Calculated properties

compound & space group & method & V/N [Å³/atom] \\
\hline
Sr$_2$Pt$_4$In$_3$ & Cmce & r²SCAN & 21.6 \\